Calculated properties

r2SCAN+rVV10 run on KGd2CuSe4 (Cmcm) finished: hole effective mass along the a axis = 0.37 m₀, effective hole mass along the crystallographic c axis = 1.4 m₀, b-axis hole effective mass = 3.8 m₀
DFT-r2SCAN run on Hf3Zr3GaSb2 (P-62m) finished: minimum Hf–Ga interatomic distance = 2.68 Å, minimum Hf–Sb interatomic distance = 2.92 Å, minimum Zr–Sb interatomic distance = 3.02 Å
DFT-r2SCAN run on Y4Ni2InGe4 (C2/m) finished: calculated VBM–CBM gap = 0.0 eV
DFT-r2SCAN run on ordered YIn0.5Al0.5 (P4/mmm) (remark: metallic, and in good metals electrons carry most of the heat) finished: bulk-to-shear modulus ratio = 2.18, longitudinal sound velocity = 4.41 km/s, S-wave velocity V_S = 2.35 km/s, mean acoustic wave velocity = 2.63 km/s, θ_D = 268 K, minimal lattice thermal conductivity (k_min) = 0.59 W/m·K
DFT-HSE06 run on Ba3InAl2O8 (C2/m) finished: calculated VBM–CBM gap = 2.3 eV
r2SCAN+rVV10 run on C17H16O4S2 (C2/c) finished: valence-band separation E_v1 − E_v2 = 0.00 eV
DFT-r2SCAN run on Rb3CdSn4 (Pmmn) finished: DOS at E_F = 0.30 per eV per atom
DFT-r2SCAN run on VCoRuPt (Pmmm) finished: bulk elastic modulus = 218 GPa
DFT-r2SCAN run on Ba6Ge2O (P2_1/c) finished: single-crystal elastic constant C44 = 16.5 GPa, single-crystal elastic constant C55 = 12.5 GPa, single-crystal elastic constant C66 = 13.8 GPa, single-crystal elastic constant C15 = 0.3 GPa, single-crystal elastic constant C25 = 1.0 GPa, single-crystal elastic constant C35 = -2.0 GPa
DFT-r2SCAN run on SrMgIrO6 (P312) finished: average spin moment per Ir atom including induced moments = 0.97 μB
DFT-r2SCAN run on ScCr6GaGe5 (Pm) finished: DOS at E_F = 0.30 per eV per atom
DFT-r2SCAN run on Sc6CrBi2 (P-62m) finished: absolute value of the spin moment μ_S at the Sc site (SOC included) = 0.40 μB, absolute value of the spin moment μ_S at the Cr site (SOC included) = 3.13 μB, total spin moment (SOC included) = 0.87 μB per formula unit
DFT-r2SCAN run on SrCa2Rh6P6 (Immm) finished: ρλ figure of merit along the worst transport axis = 27.4 ×10⁻¹⁶ Ω m²
r2SCAN+rVV10 run on AuSn2SeS3 (R-3m) finished: occupied Se 4p band center relative to the valence band maximum = -2.69 eV, occupation n_3p per S atom = 4.6, occupied S 3p band center relative to the valence band maximum = -3.60 eV
r2SCAN+rVV10 run on Ca5Sb2P (Pnma) finished: number of electrons outside the atoms per formula unit = 0.32
DFT-r2SCAN run on Ta2RhIrGe2 (Pm) finished: average net Bader charge per Ta atom = 1.56 e, average net Bader charge per Rh atom = -1.31 e, average net Bader charge per Ir atom = -1.65 e, average net Bader charge per Ge atom = -0.08 e
r2SCAN+rVV10 run on Cu2GaTe2Se (Cc) finished: calculated VBM–CBM gap = 0.0 eV
DFT-r2SCAN run on Sc2CoRhGa4 (Amm2) finished: formation enthalpy = -0.7 eV atom⁻¹
r2SCAN+rVV10 run on La8SnBi5 (I-4) finished: ρλ figure of merit along the worst transport axis = 61.6 ×10⁻¹⁶ Ω m², current spin polarization = 54 %
DFT-r2SCAN run on Ni8PdP2 (P-1) finished: energy width ΔE of the hyperbolic window = 0.00 eV, average interband dielectric loss factor ε″ over the 800–2500 nm band = 51
DFT-r2SCAN run on ZrO2 (Pnma) finished: Zr-site V_zz = -1.44 ×10²¹ V/m², η_Q(Zr) = 0.18, modulus of the zirconium nuclear quadrupole coupling e²Qq/h = 6.11 MHz, highest Zr NQR frequency = 1.82 MHz
DFT-r2SCAN run on EuO2 (C2/m) finished: V/N = 14 A^3/atom
DFT-r2SCAN run on K2Cd2Si2O7 (P-31m) finished: distance to the convex hull = 0.0 meV per atom, E_coh = 4.84 eV atom⁻¹, density = 4.62 g/cm3
DFT-r2SCAN run on ordered Hf0.5Ti0.5Ni2 (F-43m) finished: unscreened Drude plasma energy = 2.84 eV, energy of the lowest-lying plasmon = 14.80 eV, LSPR quality factor −ε′/ε″ (λ = 633 nm) = 0.53, total solar absorptance of an opaque surface = 33 %, luminous transmittance T_lum for a 10 nm thin film = 20 %, average interband dielectric loss factor ε″ over the 800–2500 nm band = 60